Calculations on Cs2Sb4O7 in P-1, #2 with DFT-r2SCAN yield a per-atom electron population of the occupied O(2p) states of 5.1 and a centroid of the occupied O 2p PDOS (E_VBM = 0) of -2.78 eV.